Computed values

magnesium aluminate spinel, Mn dopant on a Mg site (Mn(Mg)) by DD-RSH-CAM (remark: this charge state isn't settled) => Mn–O nearest-neighbour bond length for charge +5 1.69 Å, displacement of Mn from the lattice site in charge state +5 0.01 Å, Mn–O nearest-neighbour bond length for charge +2 1.76 Å, displacement of Mn from the lattice site in charge state +2 0.02 Å, Mn–O nearest-neighbour bond length for charge +1 1.88 Å, displacement of Mn from the lattice site in charge state +1 0.02 Å
Cu2Al3 (P-3m1), free-standing 1.14 nm thick (10-10) film, 10 atomic layers, both faces Al-terminated, 300 K, current along [1-210] by r2SCAN meta-GGA (remark: not checked against measurements) => width-normalised Sharvin conductance GSh/W 8.76 G₀/nm, ballistic conductance normalised to cross-sectional area 0.598 ×10¹⁵ S/m², area-normalized ballistic conductance relative to bulk 1.09, bulk-normalized conductivity (CRTA, same τ as bulk) 0.863
interstitial H near the Al₂O₃/In-terminated InP(001) interface, 0.7 Å into the amorphous Al2O3 from interface 2, the lower cation-terminated (001) face of InP against Al2O3, bonded to 1 O at charge +1, bonded to 1 In at charge -1 by HSE06 hybrid DFT (remark: one site in one model; the H stays a proton, with its electrons on the stack's own atoms) => net spin polarization N↑ − N↓ in charge state 0 1 Bohr magnetons, H–O bond length, the shortest bond of the H atom, in charge state 0 0.974 Å, IAO charge of the H atom, charge state 0 0.39 e, Hirshfeld spin on the main spin-bearing atom, In, q = 0 0.32 Bohr magnetons
SrTiO₃–CaTiO₃ perovskite superlattice with (001) orientation, 1 and 3 cation planes in turn, stress-free, space group Pmc21, pseudocubic axes a ≤ b by PBEsol on r2SCAN+rVV10 geometries (remark: this method missed its lab check) => optical dielectric constant along the a axis 6.21, clamped-ion permittivity along the b axis 6.21, optical-frequency dielectric constant for E ∥ c 6.24
a regular Si-O bond near the interface of HfO2/SiO2 on Si(110), 1.0 Å into the amorphous SiO2 from interface 1, the upper (110) face of Si against SiO2, total charge 0, reaction: among the atoms of Si-O + H2O, a step that breaks O-H and forms O-H, O-Hf and Si-O by r2SCAN+rVV10 + transition-state theory with a kT/h prefactor (remark: one path at one site in one model; a more direct path may be much lower; may include a change elsewhere in the stack; not checked against measurements) => log10 kf (kf in s⁻¹, ZPE-corrected) at 125 °C 5.7, log10 kf (kf in s⁻¹, ZPE-corrected) at 400 °C 8.8, log10 of the reverse-reaction rate per second with zero-point vibrational energy correction, 125 °C 10.0, log10 of the reverse-reaction rate per second with zero-point vibrational energy correction, 400 °C 11.4
tetragonal (P4mm) BaTiO₃(001) sandwiched between short-circuited Pt(001) electrodes, 17 cation planes thick, ending in BaO, fcc Pt strained to fit the film, abrupt single-domain model, with La in place of all the outermost cations at its top interface, polarized away from the top interface, at the interface that the polarization points toward by r2SCAN+rVV10 (remark: not checked against measurements) => areal density of contacts between barium in the film and platinum in the electrode 31.8 per nm², shortest contact distance between film Ba and electrode Pt atoms 3.18 Å, average contact length d_avg from barium in the film to platinum in the electrode 3.98 Å
exchange reaction In(CH₃)₃(g) + TiCl₄(g) → In(CH₃)₂Cl(g) + Ti(CH₃)Cl₃(g) by ωB97X-D3(BJ) => r_In–Cl (new bond in product 1) 2.36 Å, Mayer bond order of the first product's new indium–chlorine bond 0.92, Hirshfeld stockholder charge on the first product's indium atom 0.62 e, Ti–C internuclear separation for the new bond in the second-listed product 2.01 Å, Mayer bond order of the second product's new titanium–carbon bond 1.20, Hirshfeld charge of the titanium atom in the second product 0.45 e
a shorted capacitor of wurtzite Al0.67Sc0.33N (0001) between Pt(111) electrodes, 8 cation planes thick, ordered alloy with zigzag chains of the rarer cation, fcc Pt strained to fit the film, abrupt single-domain model, polarized from bottom to top, with one added H atom in the layer of cation plane 3 from the bottom, one per 55 Å², neutral cell by PBEsol on r2SCAN+rVV10 geometries (remark: not checked against measurements) => ΔEf(added H), H₂ reference at 0 K, uncorrected 0.34 eV
A-lanthanum oxide, vacancy-Hf pair (V(O)–Hf(La)), charge 0, spin 1/2, on the O site with 4 La at a mean 2.39 Å, about Cs symmetry, nucleus: La with 7 O at 2.37 to 2.88 Å, 3.75 Å from the atom with the most spin, mean of 2 alike by r2SCAN on HSE06 geometries (remark: hardly checked against measurements for such a metal; this charge is never the stable one; the orbital term is left out, and may be large; the isotropic part lacks core polarization) => isotropic part of the ¹³⁹La hyperfine tensor -14.7 MHz, lanthanum-139 axial hyperfine parameter b (with A∥ = a + 2b) 2.37 MHz
low-density non-crystalline InGaZnO₄ (mass density 5.24 g/cm³), O atom (bonded to 1 In and 2 Ga; 2.55 Å from the defect) at an O vacancy with one H 2.1 Å away (charge -1; as H on metal; the missing O was bonded to 2 Ga and 1 Zn; the metals nearest to the vacant site are Ga at 1.4 Å, Ga at 1.4 Å, Zn at 1.9 Å, Ga at 3.8 Å and In at 3.8 Å) by r2SCAN meta-GGA (remark: not checked against measurements; a learned potential made the glass; metals trap two of the electrons, and in HSE06 such forms are almost never as stable as charge +1; without the cell's charged background, about 0.2 eV higher per unit of positive charge; with the core hole its sign may differ) => O 1s XPS binding energy shift (initial-state approximation) referenced to the mean of all O sites in the defect-free film 0.02 eV, O 1s binding energy shift without final-state effects, relative to the same atom in the absence of the defect -0.15 eV
glassy In₂O₃, metal with a share of the trapped electrons at an O vacancy (charge 0) by LAK ΔSCF on r2SCAN geometries (remark: not checked against measurements; a learned potential made the glass; most sites may ionize in a larger cell; some sites aren't minima in HSE06; some sites include a lasting rearrangement of the glass) => mean shift in In 3d core-electron binding energy (ΔCEBE) across 37 sites where the atom is indium, measured from that element's average in the defect-free film -0.31 eV, lowest In 3d binding energy shift among 37 In sites with respect to the In average in the defect-free film -0.94 eV, Eb(In 3d, highest of 37 In sites) − Eb(In 3d, defect-free film mean) 0.21 eV, In 3d binding energy shift scatter (1σ, 37 sites where the selected atom is In) 0.22 eV, In 3d XPS binding-energy shift from the element's average in the defect-free film (mean over the 5 sites 3-fold coordinated by O) -0.45 eV, In 3d XPS binding-energy shift from the element's average in the defect-free film (mean over the 21 sites 4-fold coordinated by O) -0.28 eV
a-InGaO (In:Ga = 1:5), O atom (bonded to 3 Ga at 1.87 to 1.99 Å), defect-free, quenched sample 7 by r2SCAN meta-GGA (remark: such values missed their lab check; a learned potential made the glass) => C_Q(¹⁷O) 3.28 MHz, EFG asymmetry parameter η 0.16
PH₃(ads) on Rh(100) by detailed balance with unit sticking on RPBE//rev-vdW-DF2 (remark: the same calculation in rev-vdW-DF2 missed its lab check on binding energies) => base-10 logarithm of the desorption rate constant in s⁻¹ at 200 °C 3.6, base-10 logarithm of the desorption rate constant in s⁻¹ at 300 °C 5.5, base-10 logarithm of the desorption rate constant in s⁻¹ at 400 °C 6.9
hexagonal Ru (ruthenium) (P6₃/mmc, No. 194), in shear on (11-22) along [-1-123], other stresses relaxed by r2SCAN meta-GGA (remark: past the first instability in r2SCAN) => relative change in shear-plane spacing at 10.5% shear strain 1.4 %, relative change in shear-plane spacing at 12.2% shear strain 2.0 %, relative change in shear-plane spacing at 14% shear strain 2.6 %, relative change in shear-plane spacing at 15.1% shear strain 3.2 %, relative change in shear-plane spacing at 16.3% shear strain 3.8 %, relative change in shear-plane spacing at 17.5% shear strain 4.5 %
cubic yttrium oxide, vanadium dopant on an Y site, on the Y site with 6 O neighbours at a mean 2.28 Å, net spin 0 μB at charge +2 and 1 μB at charge +1 by HSE06 + one-dimensional multiphonon theory (remark: the host also self-traps holes; such values missed their lab check badly, and real capture can be far faster) => hole trapping cross-section at 300 K, direct multiphonon mechanism, trap charge +1 before capture 7.8e-21 cm², hole trapping cross-section at 150 K, direct multiphonon mechanism, trap charge +1 before capture 2.4e-22 cm², hole trapping cross-section at 450 K, direct multiphonon mechanism, trap charge +1 before capture 5.1e-20 cm², Cp (300 K, direct multiphonon capture, defect charge q = +1 before capture) 5.4e-14 cm³/s, local Arrhenius activation energy of the cross-section for capturing a hole at charge +1, near 300 K 0.13 eV
4H-silicon carbide, O-vacancy pair (Oᵢ–V(Si)), on the hexagonal site of Si, net spin 1 μB at charge +1 and 0 μB at charge 0 by HSE06 hybrid DFT (remark: the same atoms are lower as another defect; the spin is unsure; may be a broken-symmetry spin state) => ΔQ (+1/0) 2.73 amu^½ Å, largest atom displacement on changing charge state, +1/0 0.42 Å